{"formula": "Th₂NSbO", "sg": "I4̄m2", "case": "(100) face, 10.0 Å film", "xc": "DFT-LDA", "remark": "doubtful: it includes the strain energy of another functional's geometry", "surface energy [J/m²]": 1.57}
{"formula": "Ta6Mo", "sg": "I4/mmm", "case": "(101) surface, 9.6 Å film", "xc": "optPBE-vdW", "remark": "doubtful: it includes the strain energy of another functional's geometry", "surface energy [J/m²]": 2.80}
{"formula": "Ga₂InB₂Sb₅", "sg": "R3m", "case": "(112̄0) face, 8.2 Å film", "xc": "GGA-PBEsol", "surface energy [J/m²]": 0.38}
{"formula": "ZnAuPd₂", "sg": "Fm3̄m", "case": "(110) face, 4.4 Å film", "xc": "HSE06 hybrid DFT", "remark": "doubtful: it includes the strain energy of another functional's geometry", "surface energy [J/m²]": 1.13}
{"formula": "Ba4Rh2AuZn", "sg": "P-6m2", "case": "(11-20) surface, 4.5 Å film", "xc": "r²SCAN+rVV10", "surface energy [J/m²]": 0.59}
{"formula": "Fe₃Zr₂Si", "sg": "P6₃/mmc", "case": "(101̄0) face, 8.5 Å film", "xc": "GGA-PBEsol", "surface energy [J/m²]": 2.70}
{"formula": "TlLaSSe", "sg": "R3m", "case": "(112̄0) face, 10.7 Å film", "xc": "r2SCAN meta-GGA", "surface energy [J/m²]": 0.63}
{"formula": "Ru₂WNbTa₂", "sg": "Cmmm", "case": "(100) face, 6.7 Å film", "xc": "HISS", "remark": "doubtful: it includes the strain energy of another functional's geometry", "surface energy [J/m²]": 3.15}